First-principles data

| crystal | case | functional | remark | result |
|---|---|---|---|---|
| bare amorphous InGaZnO4 | surface In atom (bonded to 4 O, and to F of the adsorbate; 1.2 Å below the adsorbate-free surface's top heavy atom) beside intact adsorbed SiF4, coverage 0.86 per nm² | r2SCAN on r2SCAN+rVV10 geometries | one small patch, and a learned potential made the glass | Bader charge of In (ground state) 1.89 e; Bader charge of In (with the core hole, counting its charge) 2.34 e |
| pristine m-HfO2(-111) | ordered monolayer of the thiol C12H23F3S (R-SH → RS* + H*, R = 12,12,12-trifluorododecyl, H* on a surface anion), 1-molecule cell, 2.29 molecules/nm² | optB88-vdW on rev-vdW-DF2 geometries | not checked against measurements | reaction energy per molecule (from the uncoated surface and the gas, negative if favourable) -2.97 eV |
| SiO2 | recoiling Si atom, α-quartz form, 0 K, 180-atom system, one knock-on event transferring 29.7 eV in the [-0.76 1 -0.24 0.7] direction to an atom with 4 bonded O neighbours, aimed 9° away from one, initial line of flight missing the O site 1.6 Å ahead by 0.2 Å | r2SCAN molecular dynamics | - | number of vacant O sites left 1; number of vacant Si sites left 0.00; number of atoms left out of place (interstitial, shifted or on another element's site) 4; number of atoms that took a like atom's site 0.00; final distance of the struck atom from its site 0.6 Å |
| InCl3 on a (2×2)-O overlayer at hcp hollows on Ru(0001), θ_O = 1/4 ML | molecular adsorption, coverage 0.99 nm⁻² | r2SCAN+rVV10 | partly dissociated, with a bond stretched by over 18%; at best metastable, as a reacted form is lower in r2SCAN+rVV10 | shortest bond from adsorbate In to surface Ru 2.69 Å; shortest bond from adsorbate Cl to surface Ru 2.39 Å; largest change in In-Cl bond length on adsorption 0.501 Å |